Simulation summary

Q: What does r2SCAN+rVV10 shifted to the HSE06 gap give for Fr4ZnP2 [R-3m, no. 166]?
A: The refractive index for 589 nm light polarised normal to the c axis is 2.92 and the index of refraction along c at a wavelength of 589 nm is 3.05.

Task: estimate the r2SCAN+rVV10 shifted to the HSE06 gap result for RbCeTeCl2 [Cmcm, no. 63].
Answer: refractive index n along [100] at λ = 589 nm 2.16, refractive index along the b axis at 589 nm 1.86 and index of refraction along c at a wavelength of 589 nm 2.15

Q: What does r2SCAN+rVV10 shifted to the HSE06 gap give for KCd3Cl7·4H2O [P2_1/m, no. 11]?
A: The 589 nm refractive index for polarization 22° off the c-axis is 1.71, the real part of the refractive index at 589 nm with the electric field 21° off the a axis is 1.75 and the refractive index along the b axis at 589 nm is 1.76.

Q: What does r2SCAN+U shifted to the HSE06 gap give for phosphosiderite (FePO4·2H2O)?
A: The principal refractive index at 589 nm (axis nearly normal to the ab plane) is 1.69, the refractive index along the b axis at 589 nm is 1.73 and the real part of the refractive index at 589 nm with the electric field 10° off the a axis is 1.73.
As measured, it has a refractive index of 1.725 (phosphosiderite, at 589 nm, single listed value).